DFT results

c-BN, complex formed by Be incorporated on the B sublattice and Be incorporated on the B sublattice
functional: PBE0
binding energy for Be$_{B}^{-}$ + Be$_{B}^{-}$ -> (Be$_{B}$–Be$_{B}$)$^{2-}$ (positive = bound): -0.80 eV

diamond cubic Si, complex formed by a substitutional Bi impurity and a substitutional Se impurity
functional: DFT (r2SCAN)
binding energy for Bi$_{Si}^{+}$ + Se$_{Si}^{0}$ -> (Bi$_{Si}$–Se$_{Si}$)$^{+}$ (positive = bound): 0.78 eV

rutile TiO$_2$, complex formed by F incorporated on the O sublattice and Mg incorporated on the Ti sublattice
functional: hybrid DFT (HSE06)
remark: sensitive to the host's soft mode
binding energy for F$_{O}^{+}$ + Mg$_{Ti}^{2-}$ -> (F$_{O}$–Mg$_{Ti}$)$^{-}$ (positive = bound): 0.24 eV

rutile GeO$_2$ in P4$_2$/mnm, complex formed by N incorporated on the O sublattice and Si incorporated on the Ge sublattice
functional: hybrid DFT (HSE06)
remark: N_O–Si_Ge(+5) may not be converged; N_O(+5) can rearrange into a lower defect; N_O(+5) may not be converged; the host may rearrange around N_O(+5)
binding energy for Fermi level at the valence band maximum (positive = bound): 1.84 eV

wurtzite GaN, complex formed by Mg incorporated on the Ga sublattice and a F interstitial
functional: hybrid DFT (HSE06)
remark: Mg_Ga–F_i can rearrange into a lower defect; F_i can rearrange into a lower defect
binding energy for Fermi level at the valence band maximum (positive = bound): 1.10 eV
binding energy for Fermi level in the middle of the gap (positive = bound): 0.03 eV
binding energy for Fermi level at the conduction band minimum (positive = bound): 0.03 eV
binding energy for neutral defects (positive = bound): 1.89 eV

α-Al2O3 in R-3c, Ca on Al's site next to F on O's site
functional: hybrid DFT (HSE06)
binding energy for Ca$_{Al}^{+}$ + F$_{O}^{+}$ -> (Ca$_{Al}$–F$_{O}$)$^{2+}$ (positive = bound): 0.24 eV
binding energy for Ca$_{Al}^{0}$ + F$_{O}^{+}$ -> (Ca$_{Al}$–F$_{O}$)$^{+}$ (positive = bound): 0.59 eV
binding energy for Ca$_{Al}^{-}$ + F$_{O}^{+}$ -> (Ca$_{Al}$–F$_{O}$)$^{0}$ (positive = bound): 0.90 eV
binding energy for Ca$_{Al}^{-}$ + F$_{O}^{-}$ -> (Ca$_{Al}$–F$_{O}$)$^{2-}$ (positive = bound): 0.64 eV

beta-Ga$_2$O$_3$, complex formed by Fe incorporated on the Ga sublattice and Si incorporated on the Ga sublattice
functional: hybrid DFT (HSE06)
binding energy for Fe$_{Ga}^{+}$ + Si$_{Ga}^{+}$ -> (Fe$_{Ga}$–Si$_{Ga}$)$^{2+}$ (positive = bound): -0.22 eV
binding energy for Fe$_{Ga}^{0}$ + Si$_{Ga}^{+}$ -> (Fe$_{Ga}$–Si$_{Ga}$)$^{+}$ (positive = bound): 0.03 eV
binding energy for Fe$_{Ga}^{-}$ + Si$_{Ga}^{+}$ -> (Fe$_{Ga}$–Si$_{Ga}$)$^{0}$ (positive = bound): 0.46 eV

baddeleyite (ZrO$_2$), complex formed by Y incorporated on the Zr sublattice and Y incorporated on the Zr sublattice
functional: hybrid DFT (HSE06)
remark: the host may rearrange around Y_Zr–Y_Zr(+2); the host may rearrange around Y_Zr(+1)
binding energy for Fermi level at the host's own trapped hole's level (positive = bound): 1.22 eV

hexagonal La$_2$O$_3$, complex formed by Hf incorporated on the La sublattice and a H interstitial
functional: hybrid DFT (HSE06)
remark: a level of Hf_La(0) may be missing
binding energy for neutral defects (positive = bound): 3.55 eV

cubic Y$_2$O$_3$, complex formed by Ca incorporated on the Y sublattice and Si incorporated on the Y sublattice
functional: hybrid DFT (HSE06)
remark: some electrons of Si_Y(-2) may be the host's own
binding energy for Fermi level at the conduction band minimum (positive = bound): -0.37 eV

HfZrO4 in Pc, Al on Hf's site next to Al on Hf's site, an ordered alloy
functional: hybrid DFT (HSE06)
binding energy for Al$_{Hf}^{-}$ + Al$_{Hf}^{-}$ -> (Al$_{Hf}$–Al$_{Hf}$)$^{2-}$ (positive = bound): 0.13 eV

α-quartz SiO$_2$, complex formed by Zr incorporated on the Si sublattice and a native O interstitial
functional: PBE0
binding energy for Zr$_{Si}^{0}$ + O$_{i}^{+}$ -> (Zr$_{Si}$–O$_{i}$)$^{+}$ (positive = bound): 0.88 eV
binding energy for Zr$_{Si}^{0}$ + O$_{i}^{0}$ -> (Zr$_{Si}$–O$_{i}$)$^{0}$ (positive = bound): 0.40 eV
binding energy for Zr$_{Si}^{0}$ + O$_{i}^{-}$ -> (Zr$_{Si}$–O$_{i}$)$^{-}$ (positive = bound): 0.84 eV
binding energy for Zr$_{Si}^{0}$ + O$_{i}^{2-}$ -> (Zr$_{Si}$–O$_{i}$)$^{2-}$ (positive = bound): 1.14 eV

ZnGaInO$_4$ in P2/m, indium–oxygen divacancy, chemically ordered alloy
functional: DFT (r2SCAN)
remark: the host may rearrange around v_In–v_O(+2); a lower state of v_In–v_O(+2) may be missing; the host may rearrange around v_In(0)
binding energy for Vac$_{In}^{0}$ + Vac$_{O}^{2+}$ -> (Vac$_{In}$–Vac$_{O}$)$^{2+}$ (positive = bound): 1.17 eV

zinc-blende AlAs in F-43m, Be on Al's site next to a vacancy of As
functional: hybrid DFT (HSE06)
remark: the host may rearrange around Be_Al–v_As(-2)
binding energy for Fermi level at the conduction band minimum (positive = bound): -0.20 eV

bixbyite In$_2$O$_3$, complex formed by Ti incorporated on the In sublattice and an In vacancy defect
functional: hybrid DFT (HSE06)
binding energy for Fermi level at the conduction band minimum (positive = bound): 1.55 eV
binding energy for neutral defects (positive = bound): 1.32 eV

baddeleyite-type HfO$_2$, complex formed by Ba incorporated on the Hf sublattice and Sr incorporated on the Hf sublattice
functional: PBE0
remark: the host may rearrange around Ba_Hf–Sr_Hf(0); the host may rearrange around Ba_Hf(0); the host may rearrange around Sr_Hf(0)
binding energy for Ba$_{Hf}^{0}$ + Sr$_{Hf}^{0}$ -> (Ba$_{Hf}$–Sr$_{Hf}$)$^{0}$ (positive = bound): 1.80 eV